DFT results

Formula & Space group & measured & Functional & Remark & Enthalpy of formation [eV atom⁻¹] \\
\hline
hafnium monosilicide (HfSi) & Cmcm & HfSi (Pnma): formation enthalpy -34 kcal/mol (298 K, listed as formation energy) & PBEsol & - & -0.90 \\
KSe8 & I-4m2 & - & r2SCAN & doubtful: it relaxed to a cell whose proportions differ from the given one's by over 8% & -0.13 \\
CdTiO3 & R3c & CdTiO3 (phase not stated): formation enthalpy -1231.8 kJ/mol (298 K) & PBEsol & - & -2.31 \\
Sr2Zr3O8 & C2/m & - & r2SCAN & doubtful: two programs disagree under PBEsol & -3.57 \\
Mg2SiTe4 & I-42m & - & GAM & - & -0.25 \\
AuNi2CuN & P4/mmm & - & r2SCAN & - & -0.02 \\
Pb3TeO4I2 & Amm2 & - & LDA & doubtful: it includes the strain energy of another functional's geometry & -1.37 \\
Ba3SrAsSe2I & Pm & - & PET-OMat-S+D3(BJ) (machine-learned potential) & - & -1.77 \\
ordered CdS0.25Se0.25Te0.5 & R3m & - & HSE06 & - & -0.65 \\
In2GaAl2P5 & I-4m2 & - & r2SCAN & - & -0.53 \\
TaNb & Fd-3m & - & TM & - & 0.00 \\
CaAg2As2 & P-3m1 & - & r2SCAN & - & -0.39 \\
LaPdCuGa & R3m & - & MACE-MPA-0 (machine-learned potential) & - & -0.59 \\
Sn3P4 & P-43m & - & MACE-MPA-0 (machine-learned potential) & - & 0.06 \\
ordered Sc2Hf0.5Ti0.5Ir3 & C2/m & - & r²SCAN+SOC & doubtful: it includes the strain energy of another functional's geometry & -1.05 \\
PtSnO4 & Cmmm & - & WC & doubtful: it includes the strain energy of another functional's geometry & -1.12 \\